First-principles data

Ca6HfSe5S3 (space group Fmm2) by r2SCAN → bulk modulus B0 49 GPa
Ba2Ca2SbBiS (space group I4mm) by MACE-MPA-0 (machine-learned potential) → bulk modulus B0 29 GPa
WTa11 (space group Cmmm) by PET-OMat-S (machine-learned potential) → bulk modulus B0 191 GPa
AgAl2Cu2 (space group P4/m) by PET-MAD-S 1.6 (machine-learned potential) → bulk modulus B0 111 GPa
CaMgLa4Se5S (space group Pm) by PET-OMat-S (machine-learned potential) → bulk modulus B0 60 GPa
Ti7C2N5 (space group R-3m) by PET-OMat-S (machine-learned potential) → bulk modulus B0 260 GPa
Pt4RhV5 (space group P4/mmm) by PBEsol → bulk modulus B0 268 GPa
Al2Co3Mg (space group P4/mmm) by PBEsol → bulk modulus B0 153 GPa
Mo2TaW6Nb3 (space group Immm) by PET-OMat-S (machine-learned potential) → bulk modulus B0 248 GPa
Si4Sn3Ge (space group P-43m) by LDA → bulk modulus B0 70 GPa
Ca4MgTe4S (space group Immm) by PBEsol → bulk modulus B0 45 GPa
PtIrBaS2O4 (space group C2) by SevenNet-0 (machine-learned potential) → bulk modulus B0 63 GPa
Y2VAsO8 (space group I-4m2) by SevenNet-0+D3(BJ) (machine-learned potential) → bulk modulus B0 132 GPa
Ta3Se12I (space group P4/mnc) by PET-OMat-S (machine-learned potential) → bulk modulus B0 14 GPa
BiAlPt2Zr2 (space group I-42d) by PET-OMat-S+D3(BJ) (machine-learned potential) → bulk modulus B0 140 GPa
ZnCdS2 (space group I-42d) by Stillinger-Weber (force field) → bulk modulus B0 72 GPa
PtNi3Co2Cr2 (space group Fmmm) by PBEsol (remark: doubtful) → bulk modulus B0 226 GPa
AgPd8Fe2 (space group C2/m) by PBEsol → bulk modulus B0 186 GPa
Mg2AgInSe4 (space group I-42m) by PBEsol → bulk modulus B0 50 GPa
InPd3 (space group Pm-3m) by r2SCAN → bulk modulus B0 162 GPa
Pt2Co3Fe3 (space group Fmmm) by PBEsol → bulk modulus B0 206 GPa
PdTaTe2 (space group P21/c) by rVV10 → bulk modulus B0 43 GPa
MnFeCo3PtNi2 (space group P2/m) by PBEsol (remark: doubtful: it relaxed to a cell whose proportions differ from the given one's by over 8%) → bulk modulus B0 195 GPa
HfNiAuAl (space group P-3m1) by PBEsol → bulk modulus B0 162 GPa
Zr6FeAs2 (space group P-62m) by PBEsol → bulk modulus B0 135 GPa
aluminium orthovanadate (AlVO4) (space group F-43m) by SevenNet-l3i5 (machine-learned potential) → bulk modulus B0 86 GPa
disodium hexachloropalladate (Na2PdCl6) (space group R-3) by rVV10 → bulk modulus B0 22 GPa
SnRbCsBr6 (space group F-43m) by MACE-MPA-0+D3(BJ) (machine-learned potential) → bulk modulus B0 11 GPa
Hf2Sn3Se10 (space group C2/m) by r²SCAN+D3(BJ) → bulk modulus B0 31 GPa
Pd5S2 (space group C2/c) by PET-OMAD-S (machine-learned potential) → bulk modulus B0 150 GPa
Pt3Co2La (space group Cmmm) by SevenNet-0 (machine-learned potential) → bulk modulus B0 150 GPa
MgCa3S3O (space group Amm2) by PBEsol → bulk modulus B0 60 GPa